DFT results

Within r²SCAN, Tl substituting for In in TiAl3-type Pd3In in I4/mmm (1 in 8) is found to have an energy of substitution of 1.0 eV.